DFT results

1. Cs₂AuBi (space group Cmcm, orthorhombic), (112)-oriented surface: r²SCAN surface energy 0.20 J/m²
2. NaLiHgGe (space group P2₁/m, monoclinic), (010)-oriented surface: r²SCAN+rVV10 (remark: perhaps lowered by a distortion) surface energy 0.55 J/m²
3. Ti2AlN (space group P63/mmc), (20-21) surface: r²SCAN surface energy 2.33 J/m²
4. W₃Al (space group Pm3̄n, cubic), (100)-oriented surface: r²SCAN surface energy 3.22 J/m²
5. NaHg6InSi4O4F24 (space group C2), (001) surface: r²SCAN surface energy 0.23 J/m²
6. LaRuH₆ (space group P2/c, monoclinic), (100)-oriented surface: r²SCAN (remark: perhaps lowered by a distortion) surface energy 0.06 J/m²
7. Au₄BeCd₃ (space group I4/mmm, tetragonal), (112)-oriented surface: r²SCAN+rVV10 (remark: perhaps lowered by a distortion) surface energy 0.75 J/m²
8. γ-Ge₃N₄, (210)-oriented surface: r²SCAN surface energy 2.18 J/m²
9. Si₃B₂₂C₄ (space group Cm, monoclinic), (111̄)-oriented surface: r²SCAN (remark: may be polar) surface energy 2.71 J/m²
10. C₂₆H₂₆O₂N₁₀S₁₄ (space group P1̄, triclinic), (011)-oriented surface: r²SCAN+rVV10 surface energy 0.13 J/m²
11. La₂Mn₃Ni₄Ga₃ (space group P6/mmm, hexagonal), (101̄0)-oriented surface: r²SCAN surface energy 1.26 J/m²
12. zinc-blende GaAs, (331)-oriented surface: r²SCAN (remark: may be polar) surface energy 0.98 J/m² [measured: GaAs (F-43m): surface energy = 0.87 J/m² ((110) face, fracture energy, fracture experiments)]
13. LiAl₂O₄ (space group Fd3̄m, cubic), (100)-oriented surface: r²SCAN surface energy 0.91 J/m²
14. YFe₄Si₂ (space group Pnnm, orthorhombic), (120)-oriented surface: r²SCAN surface energy 1.90 J/m²
15. MnV₄Te₄ (space group Cm, monoclinic), (010)-oriented surface: r²SCAN+rVV10 surface energy 1.27 J/m²
16. ZnGaAlSe₄ (space group I4̄, tetragonal), (100)-oriented surface: r²SCAN+rVV10 surface energy 0.65 J/m²
17. Zn₃AuInO₅ (space group P3m1, trigonal), (101̄1)-oriented surface: r²SCAN (remark: may be polar) surface energy 1.12 J/m²
18. perovskite LaNiO₃ (space group R3̄c, rhombohedral), (101̄4)-oriented surface: r²SCAN surface energy 1.29 J/m²
19. beta-BaCu₂S₂, (114)-oriented surface: r²SCAN surface energy 0.52 J/m²
20. MnFeB (space group P6₃mc, hexagonal), (101̄1)-oriented surface, NM calculation: GGA-PBEsol surface energy 3.36 J/m²
21. FrK₂As (space group Fm3̄m, cubic), (100)-oriented surface: r²SCAN (remark: perhaps lowered by a distortion) surface energy 0.19 J/m²
22. Na₄Li₂Cu₄SiTe₇ (space group C222₁, orthorhombic), (310)-oriented surface: r²SCAN surface energy 0.24 J/m²
23. CdFeO₃ (space group Pnma, orthorhombic), (100)-oriented surface: r²SCAN surface energy 0.89 J/m²
24. K₃TiTe₃ (space group Cmce, orthorhombic), (201)-oriented surface: r²SCAN+rVV10 surface energy 0.29 J/m²